LiCuBi$_{2}$O$_{6}$ (R32) / GGA-PBEsol (remark: doubtful: it includes the strain energy of another functional's geometry) / alloy formation enthalpy from the R$\bar{3}$c parent compounds LiBiO$_{3}$ and CuBiO$_{3}$: -4.756 meV atom⁻¹